Computed values

1. zinc-blende GaAs [F-43m], -2% biaxial strain in the (001) plane: r2SCAN0 calculated band gap 1.9 eV; vs measured: unstrained GaAs (cubic, F-43m): band gap = 1.42 eV (direct)
2. orthorhombic Sn2Fe2K9 [Cmcm, #63]: GGA-PBE largest spin moment on one atom 2.850 μB
3. cubic ordered Cs0.5K0.5 [Pm-3m, #221], under biaxial strain of -3% in the (001) plane, other dimensions fixed: PET-OMat-S (machine-learned potential) (remark: without LO-TO splitting) top optical phonon 65 cm-1
4. tetragonal YOCl [P4/nmm]: GGA-PBE (remark: without LO-TO splitting) top optical phonon 504 cm-1
5. orthorhombic Ti2ZrHfO8 [Pmm2, #25]: GGA-PBEsol energy of formation -3.2 eV/atom
6. Ge4Si [I-4m2]: LDA lowest optical phonon at the zone centre (negative if imaginary) 67.31 cm⁻¹
7. tetragonal CuIr2 [I4/mmm, #139]: MACE-MPA-0 (machine-learned potential) bulk modulus 245 GPa
8. trigonal Mo2Nb2S5Se3 [P3m1, #156], (0001) plane strained biaxially by +0.8%: r2SCAN+D3(BJ) strain normal to the (0001) plane -0.249 %
9. rhombohedral Hg5Cd2Se7 [R3m, #160]: r²SCAN volume 29 Å³/atom
10. L10 GaTi, (001) plane strained biaxially by -1.2%: r²SCAN density of states within about 0.2 eV of the Fermi level 0.613 states/eV per atom, mean Fermi velocity 4.719 10⁵ m/s, energy relative to the unstrained cell 3.095 meV/atom, mean in-plane stress, positive in tension -2.441 GPa
11. tetragonal Bi2In2Ag [I4mm, #107]: LDA volume 25 Å³/atom
12. monoclinic Ti2SrBaO6 [Cm, #8], [100]–[010] shear strain: +4.5%: GGA-PBEsol (remark: doubtful) hole mass (harmonic mean over directions) 1.199 m_e
13. orthorhombic TiSi2O6 [C222, #21]: HSE calculated band gap 6.0 eV
14. monoclinic SnGe13 [Cm, #8], under biaxial strain of -3% in the (010) plane, other dimensions fixed: LDA energy relative to the unstrained cell 24.28 meV/atom, mean in-plane stress, positive in tension -6.139 GPa
15. tetragonal PdSe [P42/m, #84], -3.6% [110] uniaxial strain: RPBE calculated band gap 0.0 eV; vs measured: PdSe (B34, P42/m): band gap = 0.2 eV (polycrystal, thermal gap, n-type)
16. trigonal ordered Ge0.125Si0.875C [P3m1, #156]: GFN1-xTB (tight binding) mean electron mass 0.60 m_e
17. In2ZnS4, 2D sheet, uniaxial Δa/a0 = +3% at fixed transverse dimensions, with a the shortest lattice vector: LDA energy relative to the unstrained cell 4.892 meV/atom, uniaxial stress, positive in tension 3.333 N/m
18. zincblende AlP: LDA mean electronic relative permittivity 8.390, long-wavelength refractive index (mean over directions) 2.897, birefringence (extraordinary less ordinary index) 0.000; vs measured: electronic permittivity = 7.54, refractive index = 3.03 (near the band gap wavelength)
19. monoclinic ScGaSi2O7 [C2, #5]: GGA-PBE mean distance from the Ga site to its 6 nearest neighbours 2.031 Å
20. monoclinic Pb4SeSTe2 [P2/m, #10]: GGA-PBEsol lattice constant a 7.613 Å, lattice constant b 4.400 Å, lattice constant c 7.620 Å, density 8.249 g/cm³, mean distance to the nearest neighbour 3.055 Å, β of the conventional cell 109.5 °
21. rhombohedral Sn3NiAu2 [R-3c, #167]: GGA-PBEsol density 10.93 g/cm³, mean distance to the nearest neighbour 2.704 Å, lattice constant a 7.245 Å, lattice constant c 16.22 Å, mean distance from the Ni site to its 8 nearest neighbours 2.713 Å
22. CaMgAsI [Pmm2]: r²SCAN mean electron mass 0.24 m_e
23. cubic RbCdF3 [Pm-3m], +0.75% shear strain between [001] and [110]: GGA-PBEsol calculated band gap 3.0 eV
24. monoclinic Ta2Cl [C2/m, #12]: SevenNet-l3i5 (machine-learned potential) energy of formation -0.1 eV/atom